At the r2SCAN level, F at the coincidence-site-lattice interface Ru(0001)/β-Si$_3$N$_4$(0001) (most favorable segregation site, 1 solute per 1.58 nm², supercell with 25:3 surface cells, rotation angle 30°, in-plane strains in Si$_3$N$_4$ of 2.6% and 2.6%) (remark: an idealized interface, with no sites tried inside the Si3N4) shows a shortest F-Si distance from the solute of 1.60 Å, a Bader charge of the F solute of -0.92 e and a Voronoi volume of the F solute of 14.3 Å³.